First-principles data

DFT (PBEsol) gives PdIrGe [P4/nmm] a lowest optical-branch frequency at the BZ center (negative for an imaginary mode) of 35.44 1/cm.
r2SCAN meta-GGA predicts that Cu₆AsPS₄Se₄ [Amm2] has an E_f of -0.3 eV atom⁻¹.